When CH3C(C)CCCH3 adsorbed on Ru(10-11) is calculated with rev-vdW-DF2, the sum of net atomic Bader charges over the adsorbate is -0.98 e, the adsorbate-induced work function change, one adsorbate per 0.93 nm² is -0.78 eV and the top harmonic vibrational frequency of the adsorbed species is 3022 1/cm.

We ran r2SCAN+rVV10 on HCl adsorbed on α-quartz SiO2(10-10) with 7.6 vicinal silanols per nm² (0.76 intact molecules per nm²) and found that its adsorbate charge state from Bader charge analysis (net charge, electron gain negative) is -0.01 e and its change in vacuum level on adsorption is 0.14 eV.

We ran rev-vdW-DF2 on CH3CH2C(O)CHCHCHCHCH_ads on molybdenum (110) and found that its sum of net atomic Bader charges over the adsorbate is -2.10 e, its adsorbate-induced work function change, one adsorbate per 1.12 nm² is -0.70 eV and its top harmonic vibrational frequency of the adsorbed species is 3046 1/cm.

When AlMe2(OiPr) adsorbed on hydroxylated bixbyite Y2O3(111), with 3.1 bridging OH per nm² (0.52 intact molecules per nm²) is calculated with r2SCAN+rVV10, the adsorbate charge state from Bader charge analysis (net charge, electron gain negative) is -0.01 e and the change in vacuum level on adsorption is 0.31 eV.

We ran rev-vdW-DF2 on CH3CH2CH2C_ads on iridium (111) and found that its sum of net atomic Bader charges over the adsorbate is -0.21 e, its adsorbate-induced work function change, one adsorbate per 1.03 nm² is -0.57 eV and its top harmonic vibrational frequency of the adsorbed species is 3014 1/cm.